Simulation summary

At the DFT-PBEsol level, the (110) surface plane of monoclinic BeTlCl₃ (space group C2/m) (6.8 Å thin film) shows an ionization energy of 7.0 eV.
According to DFT-r2SCAN, tetragonal ZrAg₂ (space group I4/mmm) has a volume of 19 Å³/atom.